| Compound | Theory | Remark | Result |
|---|---|---|---|
| WB(001) on top of TbAs(100) | r²SCAN+rVV10 | - | work of separation 1.84 J/m²; shortest distance across 2.18 Å; contact potential 0.69 eV |
| Pm-3m TbHg(111) on R-3m B6O(10-11) | r²SCAN+rVV10 | this method failed a lab check: work of separation | work of separation 3.46 J/m² |